According to rev-vdW-DF2, TiI4 adsorbed on Al-terminated γ-TiAl(110) precovered with 8.8 CH3 per nm² (1.37 nm² cell) (remark: the surface itself rearranges; the layer rearranges into a lower form than its reference; the layer has a lower arrangement that the search missed; the search may have missed a lower arrangement of the layer; may include a further rebuilding of the surface; the layer is metastable) has a longest Ti-I bond length within the adsorbate of 2.62 Å.